BiSbF6 [Amm2]
functional: MS2
remark: doubtful: the cell and its end members may not have kept one structure
ΔH_mix relative to BiF3 (Cmcm) and SbF3 (Cmcm): 10.89 meV per atom